DFT results

Calculations on Al3Cu2Rh in P4/mmm with r2SCAN meta-GGA yield a lattice constant a of 3.009 Å, a lattice constant c of 8.644 Å, a density of 6.597 g/cm³, a mean distance to the nearest neighbour of 2.566 Å and a mean distance from Al to its 14 nearest neighbours of 2.740 Å.
With HSE06 hybrid DFT, we obtain for a Ba2In6Sn(10-10) slab in P-3m1 (thickness t = 11.7 Å) a work function of 3.0 eV.
With HSE06 hybrid DFT, we obtain for the (100) surface of NbVO5 in P4/nmm (16.9 Å film) a surface energy of 0.6 J/m².
With DFT-LDA, we obtain for a SbSc2(101) slab in P4/nmm (thickness t = 7.3 Å) a density of states within about 0.2 eV of the Fermi level of 1.207 states/eV per atom.
With PET-OMat-S (machine-learned potential), we obtain for Cu3GaZr2 in Fmmm a volume of 16 Å³ per atom.
Calculations on Al-site Hg (Hg_Al) in AlMg6Zn in P-6m2 (1/6 substitution) with r2SCAN meta-GGA yield a density of states within about 0.4 eV of the Fermi level of 0.332 states/eV per atom.
Calculations on the (11-20) surface of Pt2NiSi4 in R-3m (3.8 Å film) with r2SCAN meta-GGA yield a density of states within about 0.2 eV of the Fermi level of 0.316 states/eV per atom.
With PET-OMat-S (machine-learned potential), we obtain for the (100) surface of FeIr2Rh in I4/mmm (5.7 Å film) a surface energy of 2.7 J/m².
Calculations on the (110) surface of MgZrZn2 in Fm-3m (16.1 Å film) with DFT (PBEsol) yield a density of states within about 0.2 eV of the Fermi level of 0.448 states/eV per atom.
With r2SCAN meta-GGA, we obtain for the (100) surface of Pd3Bi in Pmma (11.7 Å film) a work function of 4.5 eV.
Calculations on Au3Ba4 in P-1 with optPBE-vdW (remark: doubtful: it includes the strain energy of another functional's geometry) yield a formation energy of -0.7 eV per atom.
With DFT (PBEsol), we obtain for NiTi2W in Cmmm an elastic Debye temperature of 348.5 K.
With r2SCAN-L, we obtain for Ni-site Cu (Cu_Ni) in nickel carbide in P6322 (1/18 substitution) a density of states within about 0.4 eV of the Fermi level of 0.639 states/eV per atom.
With HSE06 hybrid DFT, we obtain for a (100) thin film of Al2NbTa2 (about 14 Å thick, orientation given in the ordered crystal's axes, with gallium in place of the outermost aluminum) a work function of 4.4 eV.
With HSE06 hybrid DFT, we obtain for Sb-site Te (Te_Sb) in BaBiMg2Sb in P3m1 (1/9 substitution) a substitution energy of -0.1 eV.
Calculations on palladium(II) oxychloride in I41/amd with DFT (PBEsol) yield a formation energy of -0.5 eV per atom.
Calculations on Au-site Ni (Ni_Au) in Au2Cu3 in P4/m (1/12 substitution) with HSE06 hybrid DFT yield a substitution energy of 0.5 eV.
Calculations on Ag4PtZn4 in Cm with vdW-DF3-opt2 (remark: doubtful: it includes the strain energy of another functional's geometry) yield a formation energy of -0.1 eV per atom.
With DFT (PBEsol), we obtain for Ga-site vanadium in gallium arsenide (1/16 substitution) a substitution energy of 1.4 eV.
Calculations on Te-site Cl (Cl_Te) in Ge7S2Se4Te in R3m (1/4 substitution) with HSE06 hybrid DFT yield a substitution energy of 0.2 eV.
Calculations on the (110) surface of Hf3P in I-4 (15.0 Å film) with r2SCAN meta-GGA yield a surface energy of 2.0 J/m².
Calculations on Rh substituting for Zr in Zr2Si in I4/mcm (1 in 16) with optB88-vdW (remark: doubtful: it includes the strain energy of another functional's geometry) yield a substitution energy of 0.7 eV.
Calculations on a neutral H interstitial in Sr2NiAuN in P4/mmm (30-atom cell, from the pure elements) with PET-OMat-S (machine-learned potential) yield a formation energy of 0.0 eV.
With r2SCAN meta-GGA, we obtain for S substituting for I (site 1 of 3) in CsBe2I5 in C2 (1 in 20) a net spin moment of the cell of 1 μB and a largest spin moment on one atom of 0.397 μB.